r2SCAN+rVV10 run on adsorbate-free Ru(0001), surface Ru atom (bonded to 9 Ru, and to C of the adsorbate; level with the adsorbate-free surface's top heavy atom) beside intact adsorbed HfCp2Me2, adsorption density 0.99 nm⁻² (remark: at best metastable, as a reacted form is lower) finished: smallest bonded Ru–Ru distance = 2.57 Å, longest Ru–Ru bond length = 2.76 Å, d(Ru–C_ads) = 2.18 Å